Simulation summary

- Co-Ru-Cu-Al compound CoRuCuAl2 (No. 99), (1+1) SL: GGA-PBEsol atomic volume 12.2 Å3/atom
- BaHOCl (No. 186): HSE harmonic mean of the directional hole effective masses 3.339 m₀
- Hf-Zr-Ir-Ni compound HfZrIr3Ni3 (No. 47), (2+2) SL: r²SCAN atomic volume 14.2 Å3/atom
- cesium lutetium telluride CsLuTe2 (No. 166): r²SCAN formation energy per atom -1.58 eV/atom
- cesium rubidium cadmium antimonide CsRbCd2Sb2 (No. 99): r²SCAN+rVV10 D(E) averaged from about 0.4 eV below to about 0.4 eV above E_F 0.101 states/eV per atom
- Hf-Nb-Sn compound Hf3Nb3Sn2 (No. 155), (1+1) SL: r²SCAN formation energy per atom -0.21 eV/atom
- BSe, isolated sheet, two monolayers stacked with a 180° twist, selenium above selenium: MS-B86bl ionization potential (IP) 5.59 eV
- iron ruthenium nitride FeRuN4 (No. 10), (1+1) SL: HSE formation energy per atom 0.47 eV/atom
- CaHgGe (P63/mmc): GGA-PBEsol (remark: doubtful) D(E) averaged from about 0.4 eV below to about 0.4 eV above E_F 0.236 states/eV per atom
- B2 CoFe (Pm-3m): LDA magnetic moment per atom 2.19 μB per atom [experiment: saturation moment per atom = 2.5 μB (0 K)]
- TaMnO2F4 (P4/mmm), 1 + 1 superlattice: r²SCAN reflectance at 589 nm 5.883 %, refractive index at 589 nm 1.546, refractive index at 193 nm 1.161, imaginary part of the refractive index at 193 nm 1.108
- Ta-Mn compound Ta5Mn (No. 65): r²SCAN D(E) averaged from about 0.4 eV below to about 0.4 eV above E_F 0.944 states/eV per atom
- cesium scandium telluride CsScTe2 (No. 166): HSE electron effective mass 0.51 m₀
- K2Au4AsP (No. 7), (2+2) SL: GGA-PBEsol (remark: doubtful: the gap is so narrow that the bands may be inverted) electron effective mass 0.26 m₀
- magnesium cadmium telluride MgCdTe2 (No. 123), (1+1) SL: r²SCAN D(E) averaged from about 0.4 eV below to about 0.4 eV above E_F 0.295 states/eV per atom
- KAgBr2 (P4/mmm), 1 + 1 superlattice: GGA-PBEsol formation energy per atom -1.01 eV/atom